Formula	Case	Method	Result
I-covered CoSi(100) surface with Co/Si termination (atomic I adlayer)	slab cell with a surface area of 1.17 nm²	rev-vdW-DF2	work function (3.4 per nm²) 5.18 eV; mean Bader charge per adsorbate (3.4 per nm²) -0.29 e; work function (4.3 per nm²) 5.22 eV; mean Bader charge per adsorbate (4.3 per nm²) -0.28 e; work function (5.1 per nm²) 5.25 eV; mean Bader charge per adsorbate (5.1 per nm²) -0.27 e
pseudomorphic Zn on Rh(100)	1 monolayer	r2SCAN+rVV10	work function 4.06 eV; shortest distance from the first layer to substrate Rh 2.57 Å; Bader charge per atom of the first layer 0.23 e; magnitude of the top layer's Hirshfeld spin moment per atom 0.00 μB